crystal & space group & case & functional & remark & result \\
\hline
Pd$_{2}$Si (dipalladium silicide) & P-62m & r2SCAN-relaxed structure & r2SCAN + Boltzmann transport with a constant mean free path & this method missed its lab check; the mean Hall coefficient's sign depends on the scattering that is assumed; the bands' parts of the mean Hall coefficient nearly cancel, so unequal scattering could change even its sign & ordinary R$_{H}$ (B ∥ a, B → 0, 295 K) 5.77 ×10⁻¹⁰ m³/C; initial slope dρ_H/dB of the ordinary Hall resistivity at 295 K for B ∥ c (negative if electron-like) -4.72 ×10⁻¹⁰ m³/C; directional mean of the ordinary Hall coefficient for ω$_{cτ}$ ≪ 1 at 295 K (R$_{H}$ < 0 for electrons) 2.27 ×10⁻¹⁰ m³/C \\
TaReSi & Ima2 & geometry optimized at the r²SCAN level, axis convention c < a < b & r2SCAN + Boltzmann transport with a constant mean free path & this method missed its lab check; the bands' parts of the mean Hall coefficient nearly cancel, so unequal scattering could change even its sign & ordinary R$_{H}$ (B ∥ a, B → 0, 295 K) 9.88 ×10⁻¹⁰ m³/C; low-field Hall coefficient R$_{0}$ for H ∥ b at T = 295 K -12.1 ×10⁻¹⁰ m³/C; initial slope dρ_H/dB of the ordinary Hall resistivity at 295 K for B ∥ c (negative if electron-like) 2.98 ×10⁻¹⁰ m³/C; directional mean of the ordinary Hall coefficient for ω$_{cτ}$ ≪ 1 at 295 K (R$_{H}$ < 0 for electrons) 0.250 ×10⁻¹⁰ m³/C \\
Y$_{3}$In$_{5}$ & Cmcm & crystal structure from r2SCAN, cell edges b, a, c in order of increasing length & r2SCAN + spin-orbit coupling + Boltzmann transport with a constant mean free path & the same calculation in r2SCAN missed its lab check; the mean Hall coefficient's sign depends on the scattering that is assumed & ordinary R$_{H}$ (B ∥ a, B → 0, 295 K) 1.53 ×10⁻¹⁰ m³/C; low-field Hall coefficient R$_{0}$ for H ∥ b at T = 295 K -1.10 ×10⁻¹⁰ m³/C; initial slope dρ_H/dB of the ordinary Hall resistivity at 295 K for B ∥ c (negative if electron-like) 0.668 ×10⁻¹⁰ m³/C; directional mean of the ordinary Hall coefficient for ω$_{cτ}$ ≪ 1 at 295 K (R$_{H}$ < 0 for electrons) 0.364 ×10⁻¹⁰ m³/C \\
MnP-type zirconium monotelluride & - & structure optimized with r2SCAN, axes chosen so that a > c > b & r2SCAN + Boltzmann transport with a constant relaxation time & this method missed its lab check on Hall coefficients for a constant mean free path & ordinary R$_{H}$ (B ∥ a, B → 0, 295 K) -15.4 ×10⁻¹⁰ m³/C; low-field Hall coefficient R$_{0}$ for H ∥ b at T = 295 K 16.3 ×10⁻¹⁰ m³/C; initial slope dρ_H/dB of the ordinary Hall resistivity at 295 K for B ∥ c (negative if electron-like) -14.8 ×10⁻¹⁰ m³/C; directional mean of the ordinary Hall coefficient for ω$_{cτ}$ ≪ 1 at 295 K (R$_{H}$ < 0 for electrons) -4.66 ×10⁻¹⁰ m³/C \\
LuCd$_{2}$ & P6/mmm & - & RPBE + Boltzmann transport with electron-phonon scattering & the same calculation in r2SCAN missed its lab check on Hall coefficients for a constant mean free path; the lattice has imaginary phonons at 295 K in one or more functionals; the phonons aren't converged & ordinary R$_{H}$ (B ∥ a, B → 0, 295 K) -1.29 ×10⁻¹⁰ m³/C; initial slope dρ_H/dB of the ordinary Hall resistivity at 295 K for B ∥ c (negative if electron-like) 2.44 ×10⁻¹⁰ m³/C; directional mean of the ordinary Hall coefficient for ω$_{cτ}$ ≪ 1 at 295 K (R$_{H}$ < 0 for electrons) -0.049 ×10⁻¹⁰ m³/C \\
NiAs-type NiBi & P63/mmc & r2SCAN structure & r2SCAN + Boltzmann transport with a constant relaxation time & this method missed its lab check on Hall coefficients for a constant mean free path & ordinary R$_{H}$ (B ∥ a, B → 0, 295 K) -0.578 ×10⁻¹⁰ m³/C; initial slope dρ_H/dB of the ordinary Hall resistivity at 295 K for B ∥ c (negative if electron-like) -1.52 ×10⁻¹⁰ m³/C; directional mean of the ordinary Hall coefficient for ω$_{cτ}$ ≪ 1 at 295 K (R$_{H}$ < 0 for electrons) -0.892 ×10⁻¹⁰ m³/C \\
WBe$_{12}$ & I4/mmm & r2SCAN-relaxed structure & r2SCAN + spin-orbit coupling + Boltzmann transport with a constant relaxation time & the same calculation in r2SCAN missed its lab check on Hall coefficients for a constant mean free path; a component's sign depends on the scattering that is assumed & ordinary R$_{H}$ (B ∥ a, B → 0, 295 K) 3.78 ×10⁻¹⁰ m³/C; initial slope dρ_H/dB of the ordinary Hall resistivity at 295 K for B ∥ c (negative if electron-like) 12.4 ×10⁻¹⁰ m³/C; directional mean of the ordinary Hall coefficient for ω$_{cτ}$ ≪ 1 at 295 K (R$_{H}$ < 0 for electrons) 6.65 ×10⁻¹⁰ m³/C \\
MnP-type palladium monogermanide & - & crystal structure from r2SCAN, cell edges b, a, c in order of increasing length & r2SCAN + spin-orbit coupling + Boltzmann transport with a constant relaxation time & the same calculation in r2SCAN missed its lab check on Hall coefficients for a constant mean free path; a component's sign depends on the scattering that is assumed & ordinary R$_{H}$ (B ∥ a, B → 0, 295 K) -0.165 ×10⁻¹⁰ m³/C; low-field Hall coefficient R$_{0}$ for H ∥ b at T = 295 K -2.64 ×10⁻¹⁰ m³/C; initial slope dρ_H/dB of the ordinary Hall resistivity at 295 K for B ∥ c (negative if electron-like) 0.618 ×10⁻¹⁰ m³/C; directional mean of the ordinary Hall coefficient for ω$_{cτ}$ ≪ 1 at 295 K (R$_{H}$ < 0 for electrons) -0.729 ×10⁻¹⁰ m³/C \\
B2 LuIr & - & - & r2SCAN + Boltzmann transport with electron-phonon scattering & this method missed its lab check on Hall coefficients for a constant mean free path; may not be converged & ordinary Hall coefficient for ω$_{cτ}$ ≪ 1 at 295 K (R$_{H}$ < 0 for electrons) 6.45 ×10⁻¹⁰ m³/C; Hall mobility limited by electron-phonon scattering at T = 295 K 190 cm² V⁻¹ s⁻¹ \\
Mg2Ir5GeB2 & P4/mbm & r2SCAN structure & r2SCAN + Boltzmann transport with a constant relaxation time & this method missed its lab check on Hall coefficients for a constant mean free path; a component's sign depends on the scattering that is assumed; so anisotropic that a polycrystal's value can lie far from the mean & ordinary R$_{H}$ (B ∥ a, B → 0, 295 K) 3.05 ×10⁻¹⁰ m³/C; initial slope dρ_H/dB of the ordinary Hall resistivity at 295 K for B ∥ c (negative if electron-like) 5.71 ×10⁻¹⁰ m³/C; directional mean of the ordinary Hall coefficient for ω$_{cτ}$ ≪ 1 at 295 K (R$_{H}$ < 0 for electrons) 3.93 ×10⁻¹⁰ m³/C \\
cubic Laves phase Al$_{2}$La & Fd-3m & r2SCAN-relaxed structure & PBEsol + Boltzmann transport with a constant relaxation time & the same calculation in r2SCAN missed its lab check on Hall coefficients for a constant mean free path & ordinary Hall coefficient for ω$_{cτ}$ ≪ 1 at 295 K (R$_{H}$ < 0 for electrons) 2.21 ×10⁻¹⁰ m³/C \\
Li$_{3}$Ga$_{2}$ & R-3m & r2SCAN-relaxed structure & PBEsol + Boltzmann transport with a constant mean free path & the same calculation in r2SCAN missed its lab check & ordinary R$_{H}$ (B ∥ a, B → 0, 295 K) 1.98 ×10⁻¹⁰ m³/C; initial slope dρ_H/dB of the ordinary Hall resistivity at 295 K for B ∥ c (negative if electron-like) 5.39 ×10⁻¹⁰ m³/C; directional mean of the ordinary Hall coefficient for ω$_{cτ}$ ≪ 1 at 295 K (R$_{H}$ < 0 for electrons) 3.12 ×10⁻¹⁰ m³/C \\
Lu$_{3}$Ni$_{8}$Al & P6$_{3}$/mmc & r2SCAN-relaxed structure & r2SCAN + Boltzmann transport with a constant relaxation time & this method missed its lab check on Hall coefficients for a constant mean free path & ordinary R$_{H}$ (B ∥ a, B → 0, 295 K) -3.79 ×10⁻¹⁰ m³/C; initial slope dρ_H/dB of the ordinary Hall resistivity at 295 K for B ∥ c (negative if electron-like) 11.0 ×10⁻¹⁰ m³/C; directional mean of the ordinary Hall coefficient for ω$_{cτ}$ ≪ 1 at 295 K (R$_{H}$ < 0 for electrons) 1.15 ×10⁻¹⁰ m³/C \\
BaRu3Sn6 & Cmcm & r2SCAN structure, axes c < a < b & PBEsol + Boltzmann transport with a constant relaxation time & the same calculation in r2SCAN missed its lab check on Hall coefficients for a constant mean free path; so anisotropic that a polycrystal's value can lie far from the mean & ordinary R$_{H}$ (B ∥ a, B → 0, 295 K) -12.5 ×10⁻¹⁰ m³/C; low-field Hall coefficient R$_{0}$ for H ∥ b at T = 295 K 9.84 ×10⁻¹⁰ m³/C; initial slope dρ_H/dB of the ordinary Hall resistivity at 295 K for B ∥ c (negative if electron-like) 26.9 ×10⁻¹⁰ m³/C; directional mean of the ordinary Hall coefficient for ω$_{cτ}$ ≪ 1 at 295 K (R$_{H}$ < 0 for electrons) 8.07 ×10⁻¹⁰ m³/C \\
γ-titanium monoaluminide & P4/mmm & r2SCAN-relaxed structure & LAK + Boltzmann transport with a constant relaxation time & the same calculation in r2SCAN missed its lab check on Hall coefficients for a constant mean free path; a component's sign depends on the scattering that is assumed & ordinary R$_{H}$ (B ∥ a, B → 0, 295 K) -1.09 ×10⁻¹⁰ m³/C; initial slope dρ_H/dB of the ordinary Hall resistivity at 295 K for B ∥ c (negative if electron-like) -0.481 ×10⁻¹⁰ m³/C; directional mean of the ordinary Hall coefficient for ω$_{cτ}$ ≪ 1 at 295 K (R$_{H}$ < 0 for electrons) -0.887 ×10⁻¹⁰ m³/C \\
La$_{2}$MgCu$_{2}$ & P4/mbm & r2SCAN-relaxed structure & LAK + Boltzmann transport with a constant mean free path & the same calculation in r2SCAN missed its lab check & ordinary R$_{H}$ (B ∥ a, B → 0, 295 K) -0.498 ×10⁻¹⁰ m³/C; initial slope dρ_H/dB of the ordinary Hall resistivity at 295 K for B ∥ c (negative if electron-like) -3.39 ×10⁻¹⁰ m³/C; directional mean of the ordinary Hall coefficient for ω$_{cτ}$ ≪ 1 at 295 K (R$_{H}$ < 0 for electrons) -1.46 ×10⁻¹⁰ m³/C \\
LiRh$_{3}$ & Imm2 & lattice constants a < c < b & r2SCAN + Boltzmann transport with electron-phonon scattering & this method missed its lab check on Hall coefficients for a constant mean free path; so anisotropic that a polycrystal's value can lie far from the mean & ordinary R$_{H}$ (B ∥ a, B → 0, 295 K) 0.982 ×10⁻¹⁰ m³/C; low-field Hall coefficient R$_{0}$ for H ∥ b at T = 295 K 1.39 ×10⁻¹⁰ m³/C; initial slope dρ_H/dB of the ordinary Hall resistivity at 295 K for B ∥ c (negative if electron-like) 1.69 ×10⁻¹⁰ m³/C; directional mean of the ordinary Hall coefficient for ω$_{cτ}$ ≪ 1 at 295 K (R$_{H}$ < 0 for electrons) 1.35 ×10⁻¹⁰ m³/C; phonon-limited μ$_{H}$ at 295 K (from directional averages) 12 cm² V⁻¹ s⁻¹ \\
Ru$_{9}$Zn$_{7}$Sb$_{8}$ & Fm-3m & r2SCAN-relaxed structure & r2SCAN + spin-orbit coupling + Boltzmann transport with a constant relaxation time & the same calculation in r2SCAN missed its lab check on Hall coefficients for a constant mean free path; the mean Hall coefficient's sign depends on the scattering that is assumed & ordinary Hall coefficient for ω$_{cτ}$ ≪ 1 at 295 K (R$_{H}$ < 0 for electrons) -1.64 ×10⁻¹⁰ m³/C \\
NbNiB$_{2}$ & Pnma & crystal structure from r2SCAN, cell edges b, a, c in order of increasing length & HSE06 + Boltzmann transport with a constant mean free path & the same calculation in r2SCAN missed its lab check; so anisotropic that a polycrystal's value can lie far from the mean & ordinary R$_{H}$ (B ∥ a, B → 0, 295 K) -2.71 ×10⁻¹⁰ m³/C; low-field Hall coefficient R$_{0}$ for H ∥ b at T = 295 K 8.09 ×10⁻¹⁰ m³/C; initial slope dρ_H/dB of the ordinary Hall resistivity at 295 K for B ∥ c (negative if electron-like) 1.38 ×10⁻¹⁰ m³/C; directional mean of the ordinary Hall coefficient for ω$_{cτ}$ ≪ 1 at 295 K (R$_{H}$ < 0 for electrons) 2.25 ×10⁻¹⁰ m³/C \\
Zr$_{5}$CuBi$_{3}$ & P6$_{3}$/mcm & r2SCAN-relaxed structure & r2SCAN + Boltzmann transport with a constant mean free path & this method missed its lab check; the bands' parts of the mean Hall coefficient nearly cancel, so unequal scattering could change even its sign; so anisotropic that a polycrystal's value can lie far from the mean & ordinary R$_{H}$ (B ∥ a, B → 0, 295 K) 3.52 ×10⁻¹⁰ m³/C; initial slope dρ_H/dB of the ordinary Hall resistivity at 295 K for B ∥ c (negative if electron-like) -10.3 ×10⁻¹⁰ m³/C; directional mean of the ordinary Hall coefficient for ω$_{cτ}$ ≪ 1 at 295 K (R$_{H}$ < 0 for electrons) -1.09 ×10⁻¹⁰ m³/C \\
Pd2In & Pnma & r2SCAN structure, axes b < a < c & r2SCAN + spin-orbit coupling + Boltzmann transport with a constant relaxation time & the same calculation in r2SCAN missed its lab check on Hall coefficients for a constant mean free path; the mean Hall coefficient's sign depends on the scattering that is assumed; so anisotropic that a polycrystal's value can lie far from the mean & ordinary R$_{H}$ (B ∥ a, B → 0, 295 K) 0.842 ×10⁻¹⁰ m³/C; low-field Hall coefficient R$_{0}$ for H ∥ b at T = 295 K -1.35 ×10⁻¹⁰ m³/C; initial slope dρ_H/dB of the ordinary Hall resistivity at 295 K for B ∥ c (negative if electron-like) 1.84 ×10⁻¹⁰ m³/C; directional mean of the ordinary Hall coefficient for ω$_{cτ}$ ≪ 1 at 295 K (R$_{H}$ < 0 for electrons) 0.445 ×10⁻¹⁰ m³/C \\
TiRuSi & Pnma & crystal structure from r2SCAN, cell edges b, a, c in order of increasing length & r2SCAN + spin-orbit coupling + Boltzmann transport with a constant mean free path & the same calculation in r2SCAN missed its lab check; the mean Hall coefficient's sign depends on the scattering that is assumed & ordinary R$_{H}$ (B ∥ a, B → 0, 295 K) 7.79 ×10⁻¹⁰ m³/C; low-field Hall coefficient R$_{0}$ for H ∥ b at T = 295 K -19.1 ×10⁻¹⁰ m³/C; initial slope dρ_H/dB of the ordinary Hall resistivity at 295 K for B ∥ c (negative if electron-like) -21.9 ×10⁻¹⁰ m³/C; directional mean of the ordinary Hall coefficient for ω$_{cτ}$ ≪ 1 at 295 K (R$_{H}$ < 0 for electrons) -11.0 ×10⁻¹⁰ m³/C \\
Lu$_{4}$NiGa$_{12}$ & Im-3m & r2SCAN-relaxed structure & r2SCAN + Boltzmann transport with a constant mean free path & this method missed its lab check; the mean Hall coefficient's sign depends on the scattering that is assumed; the bands' parts of the mean Hall coefficient nearly cancel, so unequal scattering could change even its sign & ordinary Hall coefficient for ω$_{cτ}$ ≪ 1 at 295 K (R$_{H}$ < 0 for electrons) 2.11 ×10⁻¹⁰ m³/C \\
NbNiP2 & Pnma & r2SCAN structure, axes b < a < c & HSE06 + Boltzmann transport with a constant mean free path & the same calculation in r2SCAN missed its lab check & ordinary R$_{H}$ (B ∥ a, B → 0, 295 K) 10.9 ×10⁻¹⁰ m³/C; low-field Hall coefficient R$_{0}$ for H ∥ b at T = 295 K 3.36 ×10⁻¹⁰ m³/C; initial slope dρ_H/dB of the ordinary Hall resistivity at 295 K for B ∥ c (negative if electron-like) 1.68 ×10⁻¹⁰ m³/C; directional mean of the ordinary Hall coefficient for ω$_{cτ}$ ≪ 1 at 295 K (R$_{H}$ < 0 for electrons) 5.30 ×10⁻¹⁰ m³/C \\
YAu$_{2}$ & I4/mmm & r2SCAN-relaxed structure & HSE06 + Boltzmann transport with a constant mean free path & the same calculation in r2SCAN missed its lab check; the mean Hall coefficient's sign depends on the scattering that is assumed & ordinary R$_{H}$ (B ∥ a, B → 0, 295 K) -1.45 ×10⁻¹⁰ m³/C; initial slope dρ_H/dB of the ordinary Hall resistivity at 295 K for B ∥ c (negative if electron-like) 3.21 ×10⁻¹⁰ m³/C; directional mean of the ordinary Hall coefficient for ω$_{cτ}$ ≪ 1 at 295 K (R$_{H}$ < 0 for electrons) 0.105 ×10⁻¹⁰ m³/C \\
MgGa$_{2}$ & P6$_{3}$/mmc & r2SCAN-relaxed structure & HSE06 + Boltzmann transport with a constant relaxation time & the same calculation in r2SCAN missed its lab check on Hall coefficients for a constant mean free path & ordinary R$_{H}$ (B ∥ a, B → 0, 295 K) -2.75 ×10⁻¹⁰ m³/C; initial slope dρ_H/dB of the ordinary Hall resistivity at 295 K for B ∥ c (negative if electron-like) -1.58 ×10⁻¹⁰ m³/C; directional mean of the ordinary Hall coefficient for ω$_{cτ}$ ≪ 1 at 295 K (R$_{H}$ < 0 for electrons) -2.36 ×10⁻¹⁰ m³/C \\
BaHg & Pm-3m & r2SCAN-relaxed structure & PBEsol + Boltzmann transport with a constant relaxation time & the same calculation in r2SCAN missed its lab check on Hall coefficients for a constant mean free path; the mean Hall coefficient's sign depends on the scattering that is assumed & ordinary Hall coefficient for ω$_{cτ}$ ≪ 1 at 295 K (R$_{H}$ < 0 for electrons) 0.004 ×10⁻¹⁰ m³/C \\
half-Heusler MgNiBi & - & r2SCAN-relaxed structure & r2SCAN + Boltzmann transport with a constant relaxation time & this method missed its lab check on Hall coefficients for a constant mean free path & ordinary Hall coefficient for ω$_{cτ}$ ≪ 1 at 295 K (R$_{H}$ < 0 for electrons) 1.79 ×10⁻¹⁰ m³/C \\
YNiP & P6$_{3}$/mmc & r2SCAN-relaxed structure & LAK + Boltzmann transport with a constant relaxation time & the same calculation in r2SCAN missed its lab check on Hall coefficients for a constant mean free path & ordinary R$_{H}$ (B ∥ a, B → 0, 295 K) -1.44 ×10⁻¹⁰ m³/C; initial slope dρ_H/dB of the ordinary Hall resistivity at 295 K for B ∥ c (negative if electron-like) 8.34 ×10⁻¹⁰ m³/C; directional mean of the ordinary Hall coefficient for ω$_{cτ}$ ≪ 1 at 295 K (R$_{H}$ < 0 for electrons) 1.82 ×10⁻¹⁰ m³/C \\
antiperovskite La$_{3}$InN & - & r2SCAN-relaxed structure & r2SCAN + Boltzmann transport with a constant relaxation time & this method missed its lab check on Hall coefficients for a constant mean free path; without dispersion, so weakly bound layers or chains may lie too far apart & ordinary Hall coefficient for ω$_{cτ}$ ≪ 1 at 295 K (R$_{H}$ < 0 for electrons) -3.62 ×10⁻¹⁰ m³/C \\
CaPd$_{2}$P$_{2}$ & I4/mmm & r2SCAN-relaxed structure & PBEsol + Boltzmann transport with a constant relaxation time & the same calculation in r2SCAN missed its lab check on Hall coefficients for a constant mean free path; the mean Hall coefficient's sign depends on the scattering that is assumed & ordinary R$_{H}$ (B ∥ a, B → 0, 295 K) -0.809 ×10⁻¹⁰ m³/C; initial slope dρ_H/dB of the ordinary Hall resistivity at 295 K for B ∥ c (negative if electron-like) 0.563 ×10⁻¹⁰ m³/C; directional mean of the ordinary Hall coefficient for ω$_{cτ}$ ≪ 1 at 295 K (R$_{H}$ < 0 for electrons) -0.352 ×10⁻¹⁰ m³/C \\
Rh$_{2}$B & Pnma & crystal structure from r2SCAN, cell edges b, a, c in order of increasing length & HSE06 + Boltzmann transport with a constant relaxation time & the same calculation in r2SCAN missed its lab check on Hall coefficients for a constant mean free path; a component's sign depends on the scattering that is assumed & ordinary R$_{H}$ (B ∥ a, B → 0, 295 K) -1.95 ×10⁻¹⁰ m³/C; low-field Hall coefficient R$_{0}$ for H ∥ b at T = 295 K -2.08 ×10⁻¹⁰ m³/C; initial slope dρ_H/dB of the ordinary Hall resistivity at 295 K for B ∥ c (negative if electron-like) 1.28 ×10⁻¹⁰ m³/C; directional mean of the ordinary Hall coefficient for ω$_{cτ}$ ≪ 1 at 295 K (R$_{H}$ < 0 for electrons) -0.917 ×10⁻¹⁰ m³/C \\